First-principles data

Calculations on lithium in an interstitial position adjacent to carbon at the arsenic position (Li_i–C_As) in zinc-blende gallium arsenide (space group F-43m) (charge 0, C3v symmetry, local vibrational mode: the 4th highest of 4) with DFT-r2SCAN yield a kinetic energy distribution (KED) fraction for the Li atom in the defect of 0.81, a fraction of the mode's kinetic energy on a Ga atom 2.11 Å from the defect's C atom (largest fraction among 3 such atoms) of 0.03, a mode KE fraction on one Ga at 2.11 Å from defect C (2nd highest of 3 values) of 0.03, a 3rd highest kinetic energy distribution (KED) fraction among the 3 gallium atoms 2.11 Å from the defect's carbon of 0.03, a fraction of the mode's kinetic energy on one As atom 2.50 Å from the defect Li atom of 0.02 and an angle of the mode eigenvector to a ⟨111⟩ axis at the defect's lithium atom of 3 °.

With RPBE ΔSCF on r2SCAN+rVV10 geometries, we obtain for a surface Rh atom (bonded to 9 Rh, and to Cl of the adsorbate; level with the adsorbate-free surface's top heavy atom; one of 6 alike) beside reacted WOCl4 (split into Cl2OW (on Rh) and 2 × Cl (on Rh)) on bare Rh(111) (coverage 1.01 per nm²) (remark: its lab check passed, but had no case like this; other products may be lower) a Rh 3d5/2 binding energy (referenced to the Fermi level, calibrated to one measured line) of 306.91 eV and a Rh 3d5/2 chemical shift referenced to the substrate's own Rh 3d5/2 line of -0.31 eV.

With HSE06 ΔSCF on r2SCAN+rVV10 geometries, we obtain for a surface Zn atom (bonded to 4 O; 1.2 Å below the adsorbate-free surface's top heavy atom; one of 5 alike) beside reacted SiHMe3 (split into C3H9Si (on O) and H (on Zn)) on ZnO(0001) (wurtzite, hydroxylated, 5.6 bridging OH/nm²) (surface coverage 0.92 nm⁻²) (remark: its lab check passed, but had no case like this; the slab has an unscreened polarization field; the slab's own field lowers the top's lines by roughly 0.2 eV against the substrate's; other products may be lower) a Zn 2p3/2 chemical shift referenced to the substrate's own Zn 2p3/2 line of 0.59 eV.

Calculations on gaseous Bi2Br6 in the saturated vapor over solid BiBr3 (layered crystal, C2/m, 2 formula units in the primitive cell) with r2SCAN+rVV10//rev-vdW-DF2 (remark: the same calculation in rev-vdW-DF2 missed its lab check on differences between like compounds; melting and decomposition are ignored) yield a mole fraction at the temperature giving a vapor pressure of 1 Torr of 2.4e-05.

Calculations on iron at the gallium position adjacent to arsenic at the nitrogen position (Fe_Ga–As_N) in wurtzite gallium nitride (space group P63mc) (charge +1, spin 2, about C3v symmetry, nucleus: As with 1 Fe at 2.30 Å and 3 Ga at 2.32 Å, part of the defect, 2.3 Å from the atom with the most spin) with DD-PBE0 on HSE06 geometries (remark: may be spin-contaminated; the isotropic part lacks core polarization) yield a ⁷⁵As isotropic hfcc of 17.1 MHz and an axial hyperfine interaction parameter b for ⁷⁵As (where A∥ = a + 2b) of -24.1 MHz.

Calculations on a missing yttrium atom adjacent to aluminum at the yttrium position (V_Y–Al_Y) in cubic yttrium oxide (minimum-energy configuration at every charge state) with DFT-r2SCAN (remark: not checked against measurements) yield a lowest principal elastic dipole moment at charge -3 and E_F = E_v (positive sign: defect expands the lattice) of -6.9 eV, an intermediate principal component of the defect elastic dipole in charge state -3, Fermi energy at the valence-band maximum, positive for a defect that expands the host of 3.7 eV and a largest eigenvalue of the defect force-dipole tensor at charge -3, with the Fermi level at the valence band edge (positive when the defect expands the lattice) of 15.5 eV.

Calculations on a surface O atom (bonded to Si, and to Si of the adsorbate; 0.8 Å below the adsorbate-free surface's top heavy atom) beside reacted SiCl4 (split into Cl3Si (on O) and CH3Cl (with CH3 from the slab, with no bond to the surface)) on α-cristobalite SiO2(101) with a surface OCH3 density of 4.9 nm⁻² (surface coverage 0.61 nm⁻²) with r2SCAN on r2SCAN+rVV10 geometries (remark: other products may be lower) yield a Bader charge on O in the ground state of -1.61 e and an O Bader charge (core-hole state, incl. hole charge) of -0.91 e.

Calculations on tin at a substitutional site adjacent to gold at a substitutional site (Sn_Si–Au_Si) in diamond cubic silicon (space group Fd-3m) (minimum-energy configuration at every charge state) with DFT-r2SCAN (remark: the spin is unsure) yield a lowest principal elastic dipole moment at charge +1 and E_F = E_v (positive sign: defect expands the lattice) of 2.4 eV, an intermediate principal component of the defect elastic dipole in charge state +1, Fermi energy at the valence-band maximum, positive for a defect that expands the host of 4.0 eV and a largest eigenvalue of the defect force-dipole tensor at charge +1, with the Fermi level at the valence band edge (positive when the defect expands the lattice) of 18.6 eV.

With DFT-r2SCAN, we obtain for a free-standing 1.28 nm thick (100) film of NiSi (space group Pnma) (20 atomic layers, both faces Si-terminated and cut 0.87 Å above the next Ni layer, with 5.4 F atoms/nm² adsorbed in an ordered layer on the top face) a relaxed interlayer spacing d_1,2 (layers numbered from the top) of 0.868 Å, a relaxed interlayer spacing d_2,3 (layers numbered from the top) of 0.123 Å and a relaxed interlayer spacing d_3,4 (layers numbered from the top) of 0.640 Å.

Calculations on an isolated 1.58 nm thick (010) slab of titanium disilicide (space group Cmcm) (slab of 11 atomic layers cleaved to leave Si 1.99 Å above the underlying Ti plane on each face) with PBEsol on rescaled r2SCAN geometries (remark: not checked against measurements) yield an excess energy with respect to bulk at 0 K with diamond-cubic silicon as the reference for surplus atoms of 0.191 eV/atom and a surface energy per nominal area at 0 K (excess atoms referenced to diamond-cubic Si) of 1.72 J m⁻².

Calculations on hydrogen diffusion along the (11-24)[1-100] symmetric tilt grain boundary in hexagonal close-packed ruthenium with DFT-PBEsol (remark: the same calculation in r2SCAN missed its lab check) yield a diffusion barrier of interstitial H along [1-100] of 0.84 eV and a diffusion barrier of interstitial H along [22-4-3] of 0.73 eV.

With r2SCAN+rVV10, we obtain for a polar o-phase (Pca21) ZrO2 (011) film with 8 layers of metal ions and vacuum on both sides (polar c axis, coverage of 3 HCl per 38 Å² on each face) (remark: not checked against measurements; it may have no barrier to the lower form; only metastable) an average bond length d_avg of Cl coordinated to 3 metal atoms at the surface with negative polarization charge of 2.77 Å and a mean Bader charge on Cl atoms coordinated to 3 cations on the negatively poled surface of -0.69 e.